Calculated properties

Within PET-MAD-S 1.6 (machine-learned potential), Mo$_{2}$Nb$_{2}$CAs$_{3}$ (P3m1, #156) is found to have a bulk modulus K of 186 GPa.
Within optB88-vdW, TiAu$_{4}$S$_{4}$ (I-42m, #121) (remark: doubtful) is found to have a density of states N(E) averaged over approximately E$_{F}$ ± 0.2 eV of 0.050 states/eV per atom.